At the HSE06 level, monoclinic BaIn₂Te₄Th [P2/m, no. 10] shows a theoretical minimum direct energy gap of 0.57 eV, a theoretical band gap with SOC of 0.38 eV and a theoretical direct band gap with SOC of 0.52 eV.
According to r2SCAN, tetragonal FeIn₂Pt₉ [P4/mmm, no. 123] has a second-order elastic constant C11 of 298 GPa, a second-order elastic constant C12 of 194 GPa, a second-order elastic constant C13 of 192 GPa, a second-order elastic constant C33 of 294 GPa, a second-order elastic constant C44 of 90.8 GPa and a second-order elastic constant C66 of 94.5 GPa.